{"formula": "monoclinic HfO2", "sg": "P21/c", "case": "Si on Hf's site, net spin 1 μB at charge -1 and 0 μB at charge -2", "xc": "HSE06", "mass-weighted displacement ΔQ between the charge states (-1/-2) [amu^½ Å]": 1.96, "largest displacement of an atom between the charge states (-1/-2) [Å]": 0.13}
{"formula": "Rh(CH3C(O)CHC(CH2)O)(CO)2 adsorbed on Rh(211)", "xc": "optB88-vdW//rev-vdW-DF2", "remark": "the same calculation in rev-vdW-DF2 missed its lab check", "formation energy (against Rh(s), CH4(g), H2O(g) and H2(g)) [eV]": 5.62}
{"formula": "bare (110) face of molybdenum", "case": "reaction Mo(PhEt)2 → C16H19Mo* + H* (by C-H scission; Mo(PhEt)2 = bis(ethylbenzene)molybdenum) at a full inhibitor layer of aniline (bound by aniline → C6H6N* + ½ H2; 2.6 per nm²), slab cell with a surface area of 1.54 nm²", "xc": "r2SCAN+rVV10", "remark": "a spectator ligand has slipped on or left its metal; an unconfirmed saddle; the inhibitors move aside, over an unknown barrier", "Bader charge of the reacting Mo atom at the transition state [e]": 0.23, "Bader charge of the reacting C atom at the transition state [e]": -0.42, "Bader charge of the reacting H atom at the transition state [e]": -0.16}
{"formula": "bare (0001) face of ruthenium", "case": "reaction Ru(tmm)(CO)3 → C7H5O3Ru* + H* (by C-H scission; Ru(tmm)(CO)3 = tricarbonyl(trimethylenemethane)ruthenium) at a full inhibitor layer of butylamine (bound by BuNH2 → C4H10N* + ½ H2; 2.5 per nm²), 1.57 nm² periodic slab, gas held at 10 Pa", "xc": "transition-state theory on rev-vdW-DF2//r2SCAN+rVV10", "remark": "not checked against measurements; assumes that the H is carried off; the inhibitors move aside, over an unknown barrier; with estimated vibrations", "log10 of the net rate per site in s⁻¹, ignoring competing reactions (150 °C)": -0.4, "log10 of the net rate per site in s⁻¹, ignoring competing reactions (250 °C)": -0.6, "log10 of the net rate per site in s⁻¹, ignoring competing reactions (350 °C)": -0.6}
{"formula": "amorphous In-Ga-Zn oxide (In:Ga:Zn = 5:1:6)", "case": "O atom (bonded to 1 Ga and 3 Zn; 2.75 Å from the defect) at an O vacancy holding one H (charge +1; as H on metal; the missing O was bonded to 1 In, 1 Ga and 1 Zn; nearest metals Ga at 1.8 Å, In at 2.0 Å, Zn at 2.8 Å, In at 3.4 Å and Zn at 3.7 Å)", "xc": "LAK on r2SCAN geometries", "remark": "such values missed their lab check; a learned potential made the glass", "quadrupole coupling C_Q of ¹⁷O [MHz]": 3.90}
{"formula": "the gas-phase reaction SiMe3(NEtMe) → SiMe3(NHMe) + C2H4", "xc": "transition-state theory on ωB97M-V//PBE0-D3(BJ)", "remark": "not checked against measurements", "log10 of the high-pressure rate constant in s⁻¹ (200 °C)": -17.4, "log10 of the high-pressure rate constant in s⁻¹ (300 °C)": -12.0, "log10 of the high-pressure rate constant in s⁻¹ (400 °C)": -8.3}
{"formula": "Cl-covered Si(001)-2×1", "case": "neutral C atom on Si's site, lateral cell area of 2.36 nm²", "xc": "r2SCAN+rVV10", "remark": "this method missed its lab check", "segregation energy from the ninth atomic layer to the sixth atomic layer (negative if favourable) [eV]": -0.03}
{"formula": "cubic diamond (carbon)", "case": "substitutional rhodium, ground-state configuration in each charge state", "xc": "r²SCAN", "relaxation volume (charge 0) [Å³]": 12.4, "slope of the formation energy with tensile biaxial strain in the (001) plane (charge 0) [meV/%]": -622, "slope of the formation energy with tensile strain under uniaxial stress along [110] (charge 0, minimum over orientations) [meV/%]": -347, "slope of the formation energy with tensile strain under uniaxial stress along [110] (charge 0, maximum over orientations) [meV/%]": -267}
{"formula": "α-cristobalite SiO₂(101) terminated by 4.9 non-geminal single silanol groups per nm²", "case": "reaction B-O-H* + Hf(NMe2)4 → B-O-Hf(NMe2)3* + HNMe2 (next cycle's ligand exchange; following O-H* + BCl3 → O-BCl2* + HCl and then O-BCl2* + H2O → O-BCl(OH)* + HCl and then O-BCl(OH)* + H2O → O-B(OH)2* + HCl; the grafted B is bonded to one O of the surface), lateral cell area of 1.63 nm²", "xc": "r2SCAN+rVV10", "zero-point correction to the activation barrier (from the adsorbed state) [eV]": -0.10, "zero-point correction to the transition-state energy (relative to the separated reactants) [eV]": -0.09, "zero-point correction to the adsorption energy before reaction [eV]": 0.02, "zero-point correction to the reaction energy (from the separated reactants to the separated products) [eV]": -0.01}
{"formula": "non-crystalline In–Ga–Zn oxide with [In]:[Ga]:[Zn] = 1:1:4", "case": "O atom (bonded to 1 In and 3 Zn at 1.94 to 2.21 Å), pristine, quenched model 3", "xc": "r2SCAN with semicore states", "remark": "such values missed their lab check; a learned potential made the glass; the sign means little, as η is near 1", "quadrupole coupling C_Q of ¹⁷O [MHz]": -2.62}
{"formula": "amorphous In-Ga-Zn oxide (In:Ga:Zn = 2:2:1)", "case": "Ga atom (bonded to 4 O at 1.84 to 1.87 Å), defect-free, quenched sample 7", "xc": "HSE06 on r2SCAN geometries", "remark": "such values missed their lab check; a learned potential made the glass", "quadrupole coupling C_Q of ⁷¹Ga [MHz]": -12.3}
{"formula": "P42/nmc-phase Hf₀.₅Zr₀.₅O₂ (tetragonal)", "case": "0% biaxial strain relative to the polar phase's (111) plane, lowest-energy orientation for this phase, one Hf₁₆Zr₁₆O₆₄ SQS cell", "xc": "PBEsol", "remark": "the same calculation in r2SCAN+rVV10 missed its lab check; functionals disagree widely", "mean static permittivity (at fixed strain)": 64.0, "static permittivity normal to the film (at fixed strain, with its fourfold axis at about 55° to the film's normal)": 68.5, "lowest principal static permittivity (at fixed strain)": 18.7, "middle principal static permittivity (at fixed strain)": 77.6, "highest principal static permittivity (at fixed strain)": 95.8}
{"formula": "non-crystalline In–Ga–Zn oxide with [In]:[Ga]:[Zn] = 2:1:2", "case": "In atom (with a share of the trapped electrons; neighbours O at 2.13, 2.21, 2.24, 2.26 and 2.33 Å; nearest metal In at 2.81 Å; 2.71 Å from the defect) at interstitial H (charge -1; as a hydroxyl; nearest metals Ga at 2.3 Å, In at 2.4 Å, Zn at 2.7 Å, In at 2.7 Å and Zn at 2.8 Å)", "xc": "r²SCAN", "remark": "not checked against measurements; a learned potential made the glass; it may ionize in a larger cell; metals trap two of the electrons, and in HSE06 such forms are almost never as stable as charge +1; without the cell's charged background, about 0.2 eV higher per unit of positive charge; with the core hole its sign may differ", "initial-state In 1s binding-energy shift (relative to its element's mean in the defect-free film) [eV]": 0.32, "initial-state In 1s binding-energy shift (relative to the same atom without the defect) [eV]": 0.12}
{"formula": "H₂S on clean Al(111)", "case": "molecular adsorption, coverage 0.91 nm⁻²", "xc": "r2SCAN+rVV10", "remark": "this method missed its lab check", "adsorption energy (negative if bound) [eV]": -0.29}
{"formula": "polar orthorhombic (Pca21) ZrO2 with Ge on 6.25% of the cation sites", "case": "clamped to the polar phase's (001) plane at +2% biaxial strain, in its own lowest orientation, one quasi-random Zr30Ge2O64 cell", "xc": "r2SCAN+rVV10", "remark": "not checked against measurements", "energy relative to the polar Pca21 film [meV per formula unit]": -11.0}
{"formula": "amorphous-Al₂O₃/bixbyite-In₂O₃(001) stack", "case": "In atom (bonded to 5 O at 2.08 to 2.25 Å; 2.5 Å from the defect's centre; 0.7 Å into the bixbyite In2O3 from the interface) at an O vacancy with added 2 F (charge 0; 0.8 Å into the amorphous Al2O3 from the interface) in a stack", "xc": "PBEsol ΔSCF on HSE06 geometries", "remark": "atoms' shifts narrowly missed their lab check; one small model of the interface; includes a wider rearrangement of the stack", "core-level In 3d binding-energy shift (relative to the same atom without the defect) [eV]": 0.33, "initial-state part of the In 3d shift (relative to the same atom without the defect) [eV]": 0.32, "final-state (screening) part of the In 3d shift (relative to the same atom without the defect) [eV]": 0.01}